DFT results

| Crystal | Space group | Case | Theory | Remark | Result |
|---|---|---|---|---|---|
| La₃Y₅Bi₄As₂Te₂ | Cm | - | GGA-PBEsol | - | N(E) within ~0.4 eV of E_F 0.342 states/eV per atom; formation energy referenced to the P2/m phases of La₄Bi₂AsTe and Y₄Bi₂AsTe 20.30 meV/atom |
| (001) perovskite YVO₃ surface | Pnma | 10.4 Å thick | HSE | doubtful | conduction band minimum below the vacuum level 2.45 eV |